Calculated properties

AcBeGe (0001) (P6_3/mmc) by r2SCAN+rVV10 → surface energy γ 1.55 J m⁻²